Calculations on Mn5Co3PtNi in P4mm with DFT (PBEsol) (remark: doubtful) yield a density of states within about 0.2 eV of the Fermi energy of 0.757 states/eV per atom.
Calculations on YWO4 in Cmmm with SevenNet-l3i5 (machine-learned potential) yield a mean atomic volume of 13.6 Å³ per atom.
With DFT (PBEsol), we obtain for AlGaP2Te4Se4 in P1 (uniaxially strained by +1% along [100]) a directional harmonic mean hole mass ⟨1/m_h*⟩⁻¹ of 0.304 m_0, a strain energy of 0.398 meV atom⁻¹ and a uniaxial stress (tension positive) of 0.466 GPa.
Calculations on Ta4Co in I4/m with MACE-MPA-0 (machine-learned potential) yield a K_0 of 199 GPa.
With BEEF-vdW, we obtain for BaBi2 in C2/m (remark: doubtful) a density of states within about 0.2 eV of the Fermi energy of 0.433 states/eV per atom.
With WC, we obtain for CsVCl6 in F-43m an electron band mass of 3.16 m_0.
With BEEF-vdW, we obtain for Co3Pd in P-6m2 a mean atomic volume of 12.4 Å³ per atom.
Calculations on UFeSn in P-62m with r2SCAN meta-GGA (remark: doubtful) yield a mean atomic volume of 20.2 Å³ per atom.